We ran DFT-PBEsol on rock-salt SrSe (Fm-3m) (+1.2% uniaxial strain along [001]) and found that its density ρ is 4.612 g/cm³, its average nearest-neighbor distance is 3.093 Å, its shortest center-to-vertex distance in the Sr coordination polyhedron is 3.093 Å, its d_max from Sr to its first coordination shell is 3.135 Å and its average strain perpendicular to the loading direction is -0.145 %. When unstrained SrSe (Fm-3m) is measured, the density is 4.54 g/cm³.
We ran optB86b-vdW on VMo3S6Se2 (Pm) (on the lattice of TaMo3S6Se2) (remark: doubtful) and found that its electronic density of states near the Fermi level (within about 0.4 eV) is 0.258 states/eV per atom.
When HfC (Fm-3m, no. 225) (same cell size and shape as NbC) is calculated with DFT-PBEsol, the bulk modulus is 372 GPa. Experiment gives unstrained HfC (Fm-3m) a bulk modulus of 241 GPa (298 K).
We ran HSE06@PBE on natroxalate (NaCO2) (+1% uniaxial deformation along [010]) and found that its calculated bandgap energy is 5.18 eV.
When PI3 (R-3, no. 148) (pressure: 4 GPa) is calculated with DFT (LDA), the directionally averaged hole effective mass (harmonic mean) is 0.630 m_e.
When Ni2InBi (Pmn21) (+1.2% uniaxial strain along [010]) is calculated with DFT-PBEsol, the electronic density of states near the Fermi level (within about 0.2 eV) is 0.606 states/eV per atom, the strain-induced change in total energy is 0.383 meV/atom and the uniaxial stress (tension positive) is 0.700 GPa.
When MnI2 (C2/m, no. 12) (uniaxial [010] strain of +3.6%, laterally clamped) is calculated with rev-vdW-DF2, the total magnetic moment per atom is 0.00 μB per atom.
We ran DFT-PBEsol on Gd2BiO2 (I4/mmm) and found that its electronic density of states near the Fermi level (within about 0.2 eV) is 0.139 states/eV per atom, its spin polarization around the Fermi energy is -10.14 % and its largest single-site spin moment (m_max) is 6.768 μ_B.